Q: What does r2SCAN meta-GGA give for cleavage fracture on a (111) plane decorated with Ca_Cu substitutional defects in Cu in Fm-3m, No. 225 (4.52 Ca per nm² or 1 per 4 primitive cells of the plane, neutral cell, cut between atomic planes 2.06 Å apart) (remark: not checked against measurements)?
A: The change in the rigid work of separation per Ca atom (from the pure crystal's) is -0.86 eV, the peak traction (in rigid separation) is 16.9 GPa and the relative change in the peak traction (from the pure crystal's) is -24.1 %.